[r²SCAN+rVV10] freestanding Hf0.5Zr0.5O2 membrane with (011) faces and 8 cation layers, derived from the polar oIII polymorph (Pca2_1), 1:1 replacement of O with NH on both faces, 1 per face per 37 Å² cell, Hf and Zr occupying alternate planes, polar along c (remark: not checked against measurements; it may have no barrier to the lower form; only metastable): mean cation q_Bader (cation layer 7 from the +P face) = 2.62 e, mean cation q_Bader (cation layer 8 from the +P face) = 2.58 e